Calculated properties

Q: What does GGA-PBEsol give for MgCN2 in I-4m2?
A: The mean atomic volume is 14 Å3/atom.

Task: estimate the MACE-MPA-0 (machine-learned potential) result for BiGaGe in R-3m.
Answer: mean atomic volume 30 Å3/atom